InKCl3 (R-3, No. 148) was studied in SevenNet-l3i5 (machine-learned potential), where its modulus of rigidity (Hill average) equals 4.70 GPa, its E_Hill equals 12.77 GPa, its elastic tensor component C11 equals 23.11 GPa, its elastic tensor component C12 equals 13.95 GPa, its elastic tensor component C13 equals 10.90 GPa and its elastic tensor component C33 equals 19.97 GPa. Cu9MnNb2 (P4/mmm, No. 123) was studied in PET-OMat-S (machine-learned potential) (remark: not the ground state), where its modulus of rigidity (Hill average) equals 21.21 GPa, its E_Hill equals 60.56 GPa, its elastic tensor component C11 equals 143.7 GPa, its elastic tensor component C12 equals 136.5 GPa, its elastic tensor component C13 equals 134.3 GPa and its elastic tensor component C33 equals 157.6 GPa. Within MACE-MPA-0 (machine-learned potential), Sc3Sb2Te (P-3m1, No. 164) (in the Y3Sb2Te lattice) is found to have a modulus of rigidity (Hill average) of 21.26 GPa, an E_Hill of 51.55 GPa, an elastic tensor component C11 of 61.04 GPa, an elastic tensor component C12 of 15.66 GPa, an elastic tensor component C13 of 13.94 GPa and an elastic tensor component C33 of 59.50 GPa. Within MACE-MPA-0 (machine-learned potential), GaZr3C (Cmcm, No. 63) is found to have a modulus of rigidity (Hill average) of 71.51 GPa, an E_Hill of 181.2 GPa, a VRH Poisson's ratio of 0.267, a v_L (polycrystal) of 5.774 km s⁻¹, a transverse wave speed c_T in a polycrystalline solid of 3.254 km s⁻¹ and a θ_D from elastic constants of 415.3 K. Within CHGNet 0.3.0 (machine-learned potential), CoFeBaO6 (P312, No. 149) (under 1.5 GPa) is found to have a modulus of rigidity (Hill average) of 19.95 GPa, an E_Hill of 55.43 GPa, an elastic tensor component C11 of 122.4 GPa, an elastic tensor component C12 of 69.72 GPa, an elastic tensor component C13 of 68.82 GPa and an elastic tensor component C33 of 98.25 GPa. Within PET-OMat-S (machine-learned potential), Pt2WTiSi4 (P2/m, No. 10) is found to have a modulus of rigidity (Hill average) of 69.54 GPa, an E_Hill of 182.9 GPa, a VRH Poisson's ratio of 0.315, a v_L (polycrystal) of 5.034 km s⁻¹, a transverse wave speed c_T in a polycrystalline solid of 2.617 km s⁻¹ and a θ_D from elastic constants of 353.5 K. Within SevenNet-l3i5 (machine-learned potential), Hg2Zn2STe3 (R3m, No. 160) is found to have a modulus of rigidity (Hill average) of 15.19 GPa, an E_Hill of 40.54 GPa, an elastic tensor component C11 of 64.56 GPa, an elastic tensor component C12 of 30.09 GPa, an elastic tensor component C13 of 25.67 GPa and an elastic tensor component C33 of 74.44 GPa. Al2NiCo (I4/mmm, No. 139) was studied in EAM (force field), where its modulus of rigidity (Hill average) equals 27.40 GPa, its E_Hill equals 76.25 GPa, its elastic tensor component C11 equals 187.0 GPa, its elastic tensor component C12 equals 50.66 GPa, its elastic tensor component C13 equals 113.8 GPa and its elastic tensor component C33 equals 123.5 GPa. Within SevenNet-0 (machine-learned potential), HgAgKS2 (P1, No. 1) is found to have a modulus of rigidity (Hill average) of 5.71 GPa, an E_Hill of 15.57 GPa, a largest normal-mode wavenumber at the simulation cell's Brillouin-zone center of 277.9 cm-1, an energy per atom referenced to the C2/m atomic arrangement of 3.828 meV atom⁻¹, a VRH Poisson's ratio of 0.364 and a v_L (polycrystal) of 2.366 km s⁻¹. Ni2TiZr2Si3 (Cmc2_1, No. 36) was studied in MACE-MPA-0 (machine-learned potential), where its modulus of rigidity (Hill average) equals 82.58 GPa, its E_Hill equals 209.8 GPa, its VRH Poisson's ratio equals 0.270, its v_L (polycrystal) equals 6.631 km s⁻¹, its transverse wave speed c_T in a polycrystalline solid equals 3.722 km s⁻¹ and its θ_D from elastic constants equals 499.6 K. Within PET-OMat-S (machine-learned potential), ZnNi2Hf (P4/mmm, No. 123) is found to have a modulus of rigidity (Hill average) of 45.92 GPa, an E_Hill of 124.0 GPa, an elastic tensor component C11 of 165.6 GPa, an elastic tensor component C12 of 124.0 GPa, an elastic tensor component C13 of 119.4 GPa and an elastic tensor component C33 of 191.3 GPa. Tl2GaFe3 (P4/mmm, No. 123) was studied in MACE-MPA-0 (machine-learned potential), where its modulus of rigidity (Hill average) equals 12.77 GPa, its E_Hill equals 35.97 GPa, its elastic tensor component C11 equals 75.44 GPa, its elastic tensor component C12 equals 72.24 GPa, its elastic tensor component C13 equals 59.84 GPa and its elastic tensor component C33 equals 65.33 GPa.